We ran DFT (r2SCAN) on the (211) surface of Th4Ge3 [I-43d] and found that its γ_surf is 1.33 J m⁻².
When the Cu₁₂Bi₁₂EuSr₁₁S₃₆ (011) surface [Pm, No. 6] is calculated with DFT (r2SCAN), the γ_surf is 0.39 J m⁻².
We ran r2SCAN+rVV10 on the InCuBaS₃ (110) surface [Pmn2₁, No. 31] and found that its γ_surf is 0.50 J m⁻².
When the Cu₃Ni₉O (0001) surface [P3̄1m, No. 162] is calculated with DFT (r2SCAN), the γ_surf is 1.66 J m⁻².
When the Ti₂Sc₂O₇ (201̄) surface [C2/m, No. 12] is calculated with DFT (r2SCAN), the γ_surf is 1.10 J m⁻².
We ran DFT (r2SCAN) on the AlZnCu₂Pt₄ (112) surface [P4/mmm, No. 123] and found that its γ_surf is 1.65 J m⁻².
We ran DFT (r2SCAN) on the (112) surface of Ir4SnSb3 [Pmmn] and found that its γ_surf is 1.11 J m⁻².
When the Al₄Ga₅SbAs₆P₂ (192) surface [Imm2, No. 44] is calculated with DFT (r2SCAN), the γ_surf is 0.77 J m⁻².
We ran DFT (r2SCAN) on the AlBeZnPN₄ (010) surface [Pc, No. 7] and found that its γ_surf is 1.81 J m⁻².
We ran DFT (r2SCAN) on the (211) surface of BaHfW2O6 [Amm2] (remark: may be polar) and found that its γ_surf is 1.44 J m⁻².
We ran DFT (r2SCAN) on the Sn₃Cu₃Ir₄Zr₄Sc₃Sb₄ (110) surface [C2, No. 5] (remark: may be polar) and found that its γ_surf is 1.72 J m⁻².
When the SnCoFe₂ (001) surface [Cmcm, No. 63] is calculated with DFT (r2SCAN), the γ_surf is 1.40 J m⁻².
We ran DFT (r2SCAN) on the LaCsTe₄ (001) surface [P4/nbm, No. 125] and found that its γ_surf is 0.24 J m⁻².
We ran DFT (r2SCAN) on the (001) surface of TlAg16Ga7B8O32 [I-4] and found that its γ_surf is 0.92 J m⁻².
When the CoFe₂Re₂WP₃ (021) surface [Pnma, No. 62] is calculated with DFT (r2SCAN), the γ_surf is 2.27 J m⁻².
We ran r2SCAN+rVV10 on the GaNaSe₂ (010) surface [Pna2₁, No. 33] and found that its γ_surf is 0.46 J m⁻².